Computed values

Within RPBE-D3//r2SCAN+rVV10, CH4 adsorbate on clean α-quartz SiO2(0001), siloxane-terminated (molecularly adsorbed at 0.70 per nm²) (remark: not checked against measurements) is found to have an adsorption energy (negative if bound) of -0.15 eV.